Sc5Cu2Te (space group I4/mcm) by DFT (r2SCAN) => volume 20 A^3/atom